Computed values

Within DFT-HSE06, substitutional Zr on the Hf site paired with substitutional W on the Hf site (ZrHf–WHf) in monoclinic hafnium oxide (No. 14) (charge +1, spin 1/2, about C1 symmetry, nucleus: Hf with 7 O at 2.04 to 2.23 Å, 3.42 Å from the atom with the most spin) (remark: hardly checked against measurements for such a metal; the isotropic part lacks core polarization) is found to have a hafnium-177 hyperfine interaction tensor eigenvalue closest to zero of 25.2 MHz, an intermediate-magnitude principal value of the ¹⁷⁷Hf hyperfine tensor of 25.9 MHz and a ¹⁷⁷Hf A-tensor eigenvalue of largest magnitude of 28.6 MHz.